Computed values

We ran DFT-PBEsol on a defect-free single crystal of face-centered cubic Cu (uniaxial tensile strain perpendicular to (117) at 0 K, no Poisson contraction or shear, minimal cell precluding slip, positive in tension) and found that its normal component of stress at 33.75% extension is 26.4 GPa, its normal component of stress at 34.5% extension is 26.4 GPa, its normal component of stress at 36% extension is 26.3 GPa, its normal component of stress at 39% extension is 26.2 GPa and its normal component of stress at 42% extension is 25.8 GPa. When SiCl4 adsorbed on Ni-terminated δ-Ni2Si(100) (axes b < a < c) precovered with 5.7 Cl per nm² (1.05 nm² cell) is calculated with rev-vdW-DF2, the q_Bader(ads) is 0.04 e, the adsorption-induced work function change is -0.63 eV and the highest unscaled harmonic adsorbate frequency ω_max is 612 1/cm. When a single Au adatom on Pt(111) under 3% of biaxial compression is calculated with transition-state theory on RPBE (remark: not checked against measurements; the adatom is partly embedded, or the surface buckles under it; probably depends on the cell's size; the prefactor is assumed, and may be tenfold off; only a scale, as the barrier is under 3 kT), the single-path hopping rate in the most favourable direction at 250 °C is 7e+11 s⁻¹ and the single-path hopping rate in the most favourable direction at 400 °C is 1.7e+12 s⁻¹. When wz-Al0.67Sc0.33N:Zn,Hf with 2.08% Zn and 2.08% Hf as percentages of all cation sites (zero external stress, single Al30Sc16HfZnN48 SQS cell, concerted ferroelectric switching via layered hexagonal geometry) is calculated with HSE06 on r²SCAN+rVV10 geometries (remark: not checked against measurements), the energy barrier for polarization reversal is 71.3 meV per formula unit. When a Ga atom (neighbours O at 1.86, 1.89, 1.93, 2.00 and 2.01 Å; nearest metal Ga at 2.76 Å; 3.6 Å from the defect) at an O vacancy (charge +2; the missing O was bonded to 3 Ga; nearest metals Ga at 1.6 Å, Ga at 2.0 Å, Ga at 2.1 Å, Ga at 3.6 Å and Ga at 3.6 Å) in amorphous Ga2O3 is calculated with HSE06 ΔSCF on r²SCAN geometries (remark: not checked against measurements; a learned potential made the glass; includes a lasting rearrangement of the glass; without the cell's charged background, about 0.2 eV higher per unit of positive charge), the core-electron binding energy shift ΔCEBE of Ga 2p from the Ga mean in the defect-free film is 0.17 eV. When a surface O atom (bonded to 3 Zr, and to Zr of the adsorbate; 0.4 Å below the adsorbate-free surface's top heavy atom) beside intact adsorbed Zr(NMe2)4 on bare m-ZrO2(-111) surface (adsorbate coverage of 0.75 per nm²) is calculated with PBEsol ΔSCF on r²SCAN+rVV10 geometries (remark: its lab check passed, but had no case like this; at best metastable, as a reacted form is lower), the binding energy E_b of the oxygen 1s level with respect to the vacuum level of the surface without adsorbates (calibrated to one measured line) is 535.12 eV and the E_B(O 1s) − E_B(substrate O 1s) is -0.22 eV. We ran binary-encounter-Bethe (BEB) theory on G0W0 levels//ωB97X-D3(BJ) on gaseous MoOCl(NEtMe) (name: chloro(ethylmethylamido)oxomolybdenum) (remark: not checked against measurements; a ground state's spin is unsure) and found that its total electron-impact ionization cross section Q_ion(8 eV) is 0.0116 Å², its total electron-impact ionization cross section Q_ion(10 eV) is 0.318 Å², its total electron-impact ionization cross section Q_ion(12 eV) is 1.04 Å², its total electron-impact ionization cross section Q_ion(15 eV) is 3.36 Å², its total electron-impact ionization cross section Q_ion(20 eV) is 8.04 Å² and its total electron-impact ionization cross section Q_ion(30 eV) is 14.7 Å². When the etch step (*Ge)SiBr3 + H2O(g) → *GeH + SiBr3(OH)(g) (H2O breaking the last Si-Ge back bond) on slab of Ge(111) whose top-layer atoms are each capped with one H (simulation box with 1.25 nm² in-plane area) is calculated with rev-vdW-DF2//r²SCAN+rVV10 (remark: r2SCAN+rVV10 missed its lab check on barriers), the E_a (from the adsorbed state) is 1.57 eV, the E(TS) − E(separated reactants) is 1.37 eV, the backward barrier from the surface-bound products is 1.89 eV and the overall activation energy (maximum energy rise from any state to any later state, desorption included) is 1.57 eV. We ran transition-state theory with Eckart tunneling on PW6B95-D3(BJ)//ωB97X-D3(BJ) on the gas-phase protolysis MoOCl4 + HBr → MoOBrCl3 + HCl (remark: the same calculation in ωB97M-V missed its lab check on rates) and found that its log10 of the high-pressure-limit rate constant (cm³ molecule⁻¹ s⁻¹) at 100 °C is -18.6, its log10 of the high-pressure-limit rate constant (cm³ molecule⁻¹ s⁻¹) at 200 °C is -17.5, its log10 of the high-pressure-limit rate constant (cm³ molecule⁻¹ s⁻¹) at 300 °C is -16.7 and its log10 of the high-pressure-limit rate constant (cm³ molecule⁻¹ s⁻¹) at 400 °C is -16.1. When wurtzite GaN with Be on 12.5% of the cation sites and Hf on 12.5% of the cation sites (stress-free, one quasi-random Ga36Be6Hf6N48 cell, lowest unconstrained path found for polarization reversal in 48 formula units) is calculated with DFT (LDA) (remark: not checked against measurements), the energy barrier for polarization reversal is 91.0 meV per formula unit. We ran DFT (r2SCAN) on GaAs:Hf (F-43m, N_Hf = 6.9×10²⁰ cm⁻³, 3.12% of Ga sites) (periodic dopants in charge state q = 0, undoped lattice parameters from r2SCAN, w/o SOC) (remark: the same calculation in HSE06 missed its lab check; dopant states pin the Fermi level, so the carrier count is an estimate) and found that its band-filling shift of the absorption edge for as many electrons in the rigid bands of the dopant-free host is 0.398 eV, its optical effective mass for the same electron doping modeled by a rigid Fermi-level shift in the undoped host is 0.105 m0 and its unscreened plasma energy E_p for an equal density of conduction electrons in the frozen band structure of the undoped crystal is 0.521 eV. When an O vacancy near the interface of HfO2/SiO2 on Si(001) (model 2) (0.1 Å into amorphous SiO2 from interface 3 (second SiO2/HfO2 interface), site bonded to 1 Hf and 1 Si) is calculated with hybrid DFT (HSE06) (remark: one site in one model; shallow levels aren't counted; a nearby site is lower; a lower state of another sort isn't counted; includes a wider rearrangement of the stack), the thermodynamically stable charge state with the Fermi level at the Si valence band maximum is 2 e and the stable charge state with the Fermi level at the conduction band minimum of Si is 0.00 e. When the reaction GeH4(g) + H* → GeH3* + H2(g) (exchange with a surface group; the molecule's Ge atom gives one of its own H atoms to the leaving group, and takes the surface's) at a surface N atom on H-terminated GaN(000-1) (H coverage of 3/4 monolayer, surface supercell of 1.05 nm²) is calculated with RPBE//r²SCAN+rVV10 (remark: not checked against measurements; a lower path may exist), the forward barrier from an intermediate state is 2.84 eV, the apparent activation energy (TS relative to the separated reactants) is 2.86 eV and the backward barrier from the adsorbed products is 2.32 eV. We ran DFT (r2SCAN) on a Zn atom (bonded to 4 O; to 5 O without the defect; 2.66 Å from the defect) at an O vacancy (charge +2; the missing O was bonded to 1 Ga and 3 Zn; nearest metals Zn at 2.1 Å, Ga at 2.3 Å, Zn at 2.5 Å, Zn at 2.7 Å and Zn at 2.9 Å) in amorphous Ga-Zn oxide (Ga:Zn = 1:2) (remark: such values missed their lab check; a learned potential made the glass; includes a lasting rearrangement of the glass; the sign means little, as η is near 1) and found that its C_Q(⁶⁷Zn) is -24.5 MHz and its electric field gradient asymmetry parameter is 0.94. We ran harmonic transition-state theory on r²SCAN+rVV10//rev-vdW-DF2 on the elementary step O3* → O2* + O* on PF3-covered Ir(111) with 2.9 preadsorbed PF3 per nm² (slab area 1.03 × 10⁻¹⁴ cm² per cell) (remark: the same calculation in rev-vdW-DF2 missed its lab check on clean surfaces' barriers; a stray imaginary mode, so a lower structure may lie near; an adsorbed state may be short-lived; it may split as it lands; no saddle, as the path falls straight to the products) and found that its base-10 logarithm of the forward reaction rate constant in s⁻¹ at 200 °C is 12.0, its base-10 logarithm of the forward reaction rate constant in s⁻¹ at 300 °C is 12.0 and its base-10 logarithm of the forward reaction rate constant in s⁻¹ at 400 °C is 12.0. When V_O near the HfO2/GaN(0001) interface (interface 2 between GaN (N face, (000-1)) and amorphous HfO2, 4.7 Å into the HfO2, 3 Hf nearest neighbours, E_F at VBM (GaN), with respect to O2 molecules) is calculated with DFT (r2SCAN) (remark: one site in one model; not checked against measurements), the formation energy (q = +1) is 3.88 eV and the formation energy (q = 0) is 6.55 eV. We ran DFT (r2SCAN) on an O atom (bonded to 2 Ga and 1 Zn; 3.09 Å from the defect) at an O vacancy holding one H (charge +1; as H on metal; the missing O was bonded to 1 In, 1 Ga and 1 Zn; nearest metals Ga at 1.9 Å, In at 2.2 Å, Zn at 2.2 Å, Ga at 3.4 Å and Ga at 3.6 Å) in amorphous InGaZnO_x (In/Ga/Zn molar ratio 1/4/1) (remark: such values missed their lab check; a learned potential made the glass) and found that its ¹⁷O QCC (C_Q) is 6.04 MHz and its electric field gradient asymmetry parameter is 0.43. When the recoil ejection of AlF from the surface of AlN(10-10), with one F on each top Al and one H on each top N (kick along the outward normal to the group AlF as a whole, which has 3 Al-N bonds to the surface and whose Al lies 1.56 Å below the highest atom, 0.93 nm² cell at 0 K, one trajectory after a recoil of 14.74 eV) is calculated with r²SCAN molecular dynamics, the restoring force on AlF at 86.9 fs is 0.52 eV/Å and the restoring force on AlF at 116.44 fs is 0.17 eV/Å. When a defect pair of Mg at the B position and a vacant N site (Mg_B–Va_N) in h-boron nitride in #194 (at the measured lattice, charge -1, spin 1/2, about Cs symmetry, nucleus: N with 3 B at 1.43 to 1.46 Å, 1.46 Å from the atom with the most spin, mean of 2 alike) is calculated with DD-PBE0 on HSE06 geometries, the isotropic hyperfine parameter A_iso of ¹⁴N is -2.27 MHz, the axial part b of the ¹⁴N hyperfine interaction (A∥ = a_iso + 2b) is 0.44 MHz, the ¹⁴N NQCC is -0.41 MHz and the integrated spin magnetization in the atom's Voronoi volume is 0.010 electrons. When the oxidation of the Cd–S bond in the CdS cluster model Cd(OH)(H2O)2-SH by Br2 in aqueous solution (multistep oxidation in 1 M etchant with 3 extra explicit solvent waters) is calculated with ωB97M-V/SMD//B3LYP-D4 (remark: this method missed its lab check; includes the metal's uptake of water; the metal may hold too few waters), the electronic energy of the fourth transition state relative to the separated reactants (Cd-O forms and Cd-S breaks) is -223.2 kJ/mol and the product complex (PC) electronic energy relative to infinitely separated reactants is -253.4 kJ mol⁻¹. We ran DFT (r2SCAN) on a defect pair of Mo at the In position and Si at the In position (Mo_In–Si_In) in cubic indium oxide (charge +2, C1 symmetry, local vibrational mode: the 2nd highest of 4 found about its light atoms) (remark: its lab check passed, but had no case like this) and found that its isotopic shift Δν in the harmonic approximation (³⁰Si relative to ²⁸Si at the Si atom of the defect) is -8.5 1/cm. We ran hybrid DFT (HSE06) on a defect pair of N at the O position and Si at the La position (N_O–Si_La) in hexagonal lanthanum oxide (charge -1, spin 1/2, on the O site with 4 La at a mean 2.39 Å, about C1 symmetry, nucleus: La with 7 O at 2.41 to 2.94 Å, with the most spin) (remark: this charge is never the stable one; the cell is far too small for this state; the isotropic part lacks core polarization) and found that its smallest-magnitude principal value of the ¹³⁹La hyperfine tensor is 24.9 MHz, its intermediate-magnitude principal value of the ¹³⁹La hyperfine tensor is 25.9 MHz and its eigenvalue of the ¹³⁹La hyperfine interaction tensor with the largest absolute value is 58.2 MHz. We ran r²SCAN+rVV10 on ZB GaN containing 4.17% beryllium and 4.17% titanium (cation basis) (no applied stress, one SQS realization with cell contents Ga44Be2Ti2N48) and found that its average effective coordination number of Ga is 4.0, its mean interatomic distance from Ga to its bonded neighbors is 1.943 Å, its average effective coordination number of Ti is 4.0, its mean interatomic distance from Ti to its bonded neighbors is 1.920 Å, its average effective coordination number of Be is 3.9 and its mean interatomic distance from Be to its bonded neighbors is 1.818 Å. We ran optB88-vdW//rev-vdW-DF2 on the reaction Al(hfac)Cl2* → AlCl2* + hfac* on Al/Cu-terminated η2-CuAl(001) (axes b < c < a) (hfac: hexafluoroacetylacetonate) (remark: this method puts whole depositions too far uphill) and found that its ΔE_r (each adsorbed species calculated separately) is 0.75 eV.